Formula & Space group & Method & Remark & ΔH$_{mix}$ relative to YbSe (Fm$\bar{3}$m) and YbS (Fm$\bar{3}$m) [meV/atom] \\
\hline
ordered YbSe$_{0.75}$S$_{0.25}$ & Pm$\bar{3}$m & r2SCAN+rVV10 & doubtful: it includes the strain energy of another functional's geometry & 13.85 \\